hexagonal ZnS, started as wurtzite
functional: DFT (LDA)
remark: doubtful: it includes the strain energy of another functional's geometry
energy relative to the P63mc structure: 4.73 meV/atom

HfCuSn [P63/mmc]
functional: DFT-PBEsol
energy relative to the P63mc structure: 9.40 meV/atom

NiAs-type MgS
functional: r2SCAN-L
energy relative to the P63mc structure: 7.02 meV/atom

CaAgAs [P-6m2]
functional: RPA@r2SCAN
energy relative to the P63mc structure: 97.70 meV/atom